Computed values

Q: What does PBEsol give for AgAuSn (space group F-43m)?
A: The calculated E_gap is 0.0 eV.

When GeO2 (rutile, P42/mnm) is measured, the band gap is 4.68 eV.
Q: What does HSE06 give for β-quartz GeO2 (space group P6_222)?
A: The calculated lowest direct bandgap is 5.351 eV.

Q: What does MACE-MPA-0 (machine-learned potential) give for Y3ScGa4O12 (space group Pm)?
A: The Voigt–Reuss–Hill shear modulus is 78.17 GPa, the VRH Young's modulus is 204.6 GPa, the isotropic Poisson ratio (VRH) is 0.309, the isotropic aggregate VP is 6.963 km/s, the transverse sound velocity vt of the polycrystalline aggregate is 3.660 km/s and the elastic Debye temperature θD is 545.7 K.

Task: estimate the HSE06 result for Mg3HfTi2Ag6 (space group Cmmm) (ε = +2% along [100], all other strain components zero).
Answer: magnetic moment 0.3 μB/atom

Q: What does M11 give for SrMnCl4 (space group P2/m) (using the CaMnCl4 cell parameters)?
A: The magnetic moment is 0.8 μB/atom.

Task: estimate the HSE06 result for Sc3GaO (space group C2/c).
Answer: E_form -1.5 eV/atom

Task: estimate the LDA result for Bi3SbS3 (space group P21/m) (+2% biaxial strain in the (100) plane, other dimensions held).
Answer: electron band mass 0.18 m_0

Task: estimate the HSE06 result for MnFe7 (space group Im-3m) (remark: doubtful).
Answer: V/N 13 Å^3/atom

Q: What does MEAM (force field) give for Mn2Fe5Ni3 (space group P2/m) (remark: without LO-TO splitting)?
A: The maximum zone-center phonon frequency (no LO-TO splitting) is 280 cm⁻¹.

Q: What does PBEsol+SOC give for Mn2Fe3Co5 (space group P4/mmm)?
A: The density of states N(E) averaged over approximately EF ± 0.2 eV is 1.405 states/eV per atom, the largest local spin magnetic moment μ_spin is 2.101 Bohr magnetons and the magnitude of the largest atomic orbital magnetic moment is 0.046 Bohr magnetons.

Q: What does PBEsol give for beta-AgGaO2 (remark: doubtful: the gap is so narrow that the bands may be inverted)?
A: The electron band mass is 0.21 m_0.

Q: What does r2SCAN give for Sc2MnNi2 (space group Immm) (remark: not the ground state)?
A: The E_form is -0.4 eV/atom.

Task: estimate the r2SCAN+SOC result for Au6InSb (space group Pmm2) (remark: doubtful: the k-mesh, or the interpolation on it, may be too coarse).
Answer: density of states N(E) averaged over approximately EF ± 0.2 eV 0.297 states/eV per atom

Q: What does r2SCAN-L give for alpha-Sr2CrO4 (space group I4/mmm) (spins up-up-down) (remark: doubtful: it includes the strain energy of another functional's geometry)?
A: The E − E(FM start) is 62.76 meV per Cr atom.

Q: What does PBEsol give for La4FeCuCo2Ge8 (space group Cm) (at p = 7.5 GPa)?
A: The density of states N(E) averaged over approximately EF ± 0.4 eV is 0.555 states/eV per atom.

Task: estimate the rev-vdW-DF2 result for Ge2SeTe (space group P2_1/m).
Answer: V/N 25 Å^3/atom

Q: What does SOGGA give for Ca3NiN2O (space group P4/mmm) (remark: not the ground state)?
A: The magnetic moment is 0.2 μB/atom.

Task: estimate the PBEsol result for Mg2CdY3Cu3 (space group Amm2) (ε_biax = -0.75% in the (001) plane).
Answer: density of states N(E) averaged over approximately EF ± 0.2 eV 0.794 states/eV per atom, energy relative to the unstrained structure 0.874 meV atom⁻¹ and average in-plane stress (tensile positive) -0.821 GPa

Task: estimate the HSE06 result for Ga2Al2B3As7 (space group R3m) (ε_biax = +3% in the (0001) plane).
Answer: strain along the (0001) plane normal -1.096 %

Q: What does r2SCAN+rVV10 give for Nb3Ru5Co4 (space group Pmmm)?
A: The E_form is -0.1 eV/atom.

Task: estimate the HSE06 result for Y4SnN5 (space group I4/m).
Answer: density of states N(E) averaged over approximately EF ± 0.2 eV 0.144 states/eV per atom

Q: What does r2SCAN+rVV10 give for Cr6GaP (space group Pm-3)?
A: The E_form is -0.1 eV/atom.

Task: estimate the mTASK result for LaCoZn3 (space group Pm-3m).
Answer: magnetic moment 0.3 μB/atom

Task: estimate the r2SCAN+D3(BJ) result for C10H12N4O5Se (space group P1) (remark: doubtful: two programs disagree under rVV10).
Answer: orientationally averaged effective hole mass (harmonic average) 5.211 m_0

As measured, LaFeO3 (orthorhombic perovskite, Pnma) has a saturation moment per atom of 0.0088 μB (single crystal, in a saturating field, weak ferromagnetic moment of canted antiferromagnet, bulk).
Task: estimate the r2SCAN+rVV10 result for LaFeO3 (space group P4/mbm).
Answer: magnetic moment 0.9 μB/atom

Task: estimate the HSE06 result for LaSc3O6 (space group R-3).
Answer: density 4.390 g cm⁻³, average distance from each atom to its closest neighbor 2.105 Å, length of lattice vector a 5.686 Å, c-axis lattice parameter 14.99 Å and average nearest-neighbor distance at the 6-coordinate La site 2.407 Å

Q: What does PBEsol give for Cs2MnF4 (space group I4/mmm) (remark: not the ground state)?
A: The V/N is 19 Å^3/atom.

Task: estimate the PBEsol result for HfWCSi (space group R3m) (at p = 5 GPa) (remark: doubtful: the average over energy may be far from the value at the Fermi level itself, and can even change the other way).
Answer: density of states N(E) averaged over approximately EF ± 0.2 eV 0.419 states/eV per atom

Task: estimate the SevenNet-0 (machine-learned potential) result for Hf4Si2CO (space group P-3m1) (remark: doubtful: it relaxed to a cell whose proportions differ from the given one's by over 8%; without LO-TO splitting).
Answer: maximum zone-center phonon frequency (no LO-TO splitting) 481 cm⁻¹

Task: estimate the r2SCAN result for Cr8Co (space group I4/mmm) (+3% biaxial strain in the (001) plane) (remark: doubtful).
Answer: V/N 12 Å^3/atom

Q: What does HSE06+D3(BJ) give for C14H12N2Se4 (space group P-1) (remark: doubtful: it includes the strain energy of another functional's geometry)?
A: The E_form is 0.1 eV/atom.

Q: What does EAM (force field) give for Co3Pt4Cu5 (space group P3m1)?
A: The minimum optical phonon frequency ω_min at the Γ point (imaginary modes negative) is 20.02 cm⁻¹.